formula  space group  theory  result
BaYMnS4  #2  r2SCAN  centre of gravity of the occupied S 3p states with respect to the top of the valence band -2.52 eV
NaAs4O6Br  #62  r2SCAN+rVV10  Na-site V_zz 0.135 ×10²¹ V/m²; asymmetry parameter η of the Na EFG tensor 0.12; Na quadrupolar coupling constant C_Q (absolute value) 0.340 MHz; highest NQR transition frequency for Na 0.171 MHz; Br-site V_zz -4.88 ×10²¹ V/m²; asymmetry parameter η of the Br EFG tensor 0.06
Ba6Ga2Sb  #71  r2SCAN  density of states at the Fermi energy 0.42 per eV per atom
EuAmZrVO6  #8  r2SCAN+U  spontaneous magnetization 1.37 T; spin polarisation at the Fermi level 100 %